Within DFT-r2SCAN, Hf2CoNi (space group P4/mmm) is found to have an optical dielectric constant (real part, 633 nm) of 1.3 and an imaginary part of the relative permittivity at 633 nm of 15.

tetragonal Al2 Au2 Sr1 (space group P4/nmm, #129) was studied in DFT-r2SCAN, where its optical dielectric constant (real part, 633 nm) equals -11 and its imaginary part of the relative permittivity at 633 nm equals 15.

Within DFT-r2SCAN, tetragonal B1 Ce1 Pt3 (space group P4mm, #99) is found to have an optical dielectric constant (real part, 633 nm) of 2.5 and an imaginary part of the relative permittivity at 633 nm of 34.

Within r2SCAN+rVV10, SrSb5 (space group C2/m) is found to have an optical dielectric constant (real part, 633 nm) of -8.7 and an imaginary part of the relative permittivity at 633 nm of 24.

Within r2SCAN+rVV10, orthorhombic Ag1 Ba2 Sb3 (space group Fmmm, #69) is found to have an optical dielectric constant (real part, 633 nm) of 6.4 and an imaginary part of the relative permittivity at 633 nm of 13.

Within DFT-r2SCAN, tetragonal Ge2 Ir1 La1 Pd1 (space group P4/nmm, #129) is found to have an optical dielectric constant (real part, 633 nm) of -1.8 and an imaginary part of the relative permittivity at 633 nm of 15.

tetragonal Nb1 Sc4 Zn5 (space group P4/mmm, #123) was studied in DFT-r2SCAN, where its optical dielectric constant (real part, 633 nm) equals 1.1 and its imaginary part of the relative permittivity at 633 nm equals 19.

GaSn2Bi (space group P4/mmm) was studied in r2SCAN+rVV10, where its optical dielectric constant (real part, 633 nm) equals -30 and its imaginary part of the relative permittivity at 633 nm equals 24.

tetragonal Al2 Co1 (space group I4/mmm, #139) was studied in DFT-r2SCAN, where its optical dielectric constant (real part, 633 nm) equals 16 and its imaginary part of the relative permittivity at 633 nm equals 21.

orthorhombic As1 Ru1 Ta1 (space group Pnma, #62) was studied in DFT-r2SCAN, where its optical dielectric constant (real part, 633 nm) equals 8.8 and its imaginary part of the relative permittivity at 633 nm equals 28.

tetragonal Au1 Bi1 Ca2 (space group P4/mmm, #123) was studied in r2SCAN+rVV10, where its optical dielectric constant (real part, 633 nm) equals -1.4 and its imaginary part of the relative permittivity at 633 nm equals 11.

Within DFT-r2SCAN, YCu2S3 (space group C2/m) is found to have an optical dielectric constant (real part, 633 nm) of 5.7 and an imaginary part of the relative permittivity at 633 nm of 1.1.

Within DFT-r2SCAN, hexagonal Ga2 Ni3 Y1 (space group P-62m, #189) is found to have an optical dielectric constant (real part, 633 nm) of -2.5 and an imaginary part of the relative permittivity at 633 nm of 17.

tetragonal Al1 Ir2 W1 (space group P4/mmm, #123) was studied in DFT-r2SCAN, where its optical dielectric constant (real part, 633 nm) equals 16 and its imaginary part of the relative permittivity at 633 nm equals 22.

monoclinic Au2 Ba3 Sn2 (space group C2/m, #12) was studied in DFT-r2SCAN, where its optical dielectric constant (real part, 633 nm) equals 2.8 and its imaginary part of the relative permittivity at 633 nm equals 13.

tetragonal Fe2 Mn1 N1 Ni1 (space group P4/mmm, #123) was studied in DFT-r2SCAN, where its optical dielectric constant (real part, 633 nm) equals 6.0 and its imaginary part of the relative permittivity at 633 nm equals 15.

cubic Am1 Eu1 O6 Ti1 Zr1 (space group F-43m, #216) was studied in r2SCAN+U, where its optical dielectric constant (real part, 633 nm) equals 4.3 and its imaginary part of the relative permittivity at 633 nm equals 0.38.

Within r2SCAN+rVV10, orthorhombic Au1 Bi1 Pb2 S3 Te2 (space group Pmmn, #59) is found to have an optical dielectric constant (real part, 633 nm) of 15 and an imaginary part of the relative permittivity at 633 nm of 8.0.

Within DFT-r2SCAN, orthorhombic Al1 Cu1 S4 Ti1 (space group Imma, #74) is found to have an optical dielectric constant (real part, 633 nm) of 4.2 and an imaginary part of the relative permittivity at 633 nm of 8.9.

Within DFT-r2SCAN, monoclinic S3 Sc1 Zr1 (space group P2$_{1}$/m, #11) is found to have an optical dielectric constant (real part, 633 nm) of 4.8 and an imaginary part of the relative permittivity at 633 nm of 1.5.

hexagonal B2 In5 Pt6 (space group P-62m, #189) was studied in DFT-r2SCAN, where its optical dielectric constant (real part, 633 nm) equals 3.1 and its imaginary part of the relative permittivity at 633 nm equals 15.

Within DFT-r2SCAN, orthorhombic Mg1 Pt1 Zn1 (space group Amm2, #38) is found to have an optical dielectric constant (real part, 633 nm) of -10 and an imaginary part of the relative permittivity at 633 nm of 16.

orthorhombic Ag2 Ba1 Mg1 (space group Pmmn, #59) was studied in DFT-r2SCAN, where its optical dielectric constant (real part, 633 nm) equals -9.9 and its imaginary part of the relative permittivity at 633 nm equals 9.7.

Within r2SCAN+rVV10, rocksalt holmium polonide is found to have an optical dielectric constant (real part, 633 nm) of -1.7 and an imaginary part of the relative permittivity at 633 nm of 4.3.